Crystal	Symmetry	Theory	Result
Ba3CaO9Pu2	P-3m1	r²SCAN	energy offset ΔE to the next same-spin valence band 0.01 eV
CuRhTi4	P4/mmm	r²SCAN	mean Bader basin volume V_Bader of Ti 12.7 Å3; mean Bader basin volume V_Bader of Rh 20.9 Å3; mean Bader basin volume V_Bader of Cu 18.3 Å3